Within r2SCAN, missing O atom with 2 H atoms added, near the boundary of amorphous HfO2 on amorphous InGa3Zn2O8 (distance from interface 1 into the amorphous InGa3Zn2O8: 0.7 Å) (remark: one site in one model; the passivant doesn't stay bonded at the defect; this method missed its lab check) is found to have a O-H bond length (charge state +4) of 0.991 Å, a harmonic O-H stretch wavenumber (charge state +4) of 3193 cm-1, an anharmonic O-H stretch wavenumber (charge state +4) of 2832 cm-1, a harmonic O-D stretch wavenumber (charge state +4) of 2325 cm-1 and an anharmonic O-D stretch wavenumber (charge state +4) of 2137 cm-1.